First-principles data

| Compound | Space group | Case | Functional | Result |
|---|---|---|---|---|
| Y2CoNi3Ga4 | P-4m2 | - | DFT-r2SCAN | lattice constant a 4.023 Å; lattice constant c 9.813 Å |
| Cd3ZnS2Se2 | Cmm2 | P substituting for Se, 1 in 8 | r²SCAN+D4 | substitution energy 2.4 eV |
| TaSnS4 | P21/m | V substituting for Ta, 1 in 4 | r²SCAN+D3(BJ) | density of states within about 0.4 eV of the Fermi level 0.204 states/eV per atom; spin polarisation near the Fermi level -0.39 %; net spin moment of the cell 1.946 μB; largest spin moment on one atom 1.953 μB |
| Ir-Rh-Co-Cu compound IrRhCoCu | P3m1 | (11-20)-oriented surface, 6.6 Å thick | optB88-vdW | work function 4.5 eV |